Calculated properties

orthorhombic NiSi (nickel monosilicide) [Pnma, no. 62], (201) face, outer planes as cut: Ni/Si/Si/Ni at depths of 0.0/0.4/0.6/1.0 Å, axes: 5.2 × 3.4 × 5.6 Å; rev-vdW-DF2 (remark: not checked against measurements); surface energy: 2.23 J/m2